Computed values

formula & symmetry & functional & calculated band gap [eV] \\
\hline
Al1 Cu1 N4 Si2 & Pc & r²SCAN & 2.64 \\
I1 K1 O6 Ti1 & P312 & HSE & 3.79 \\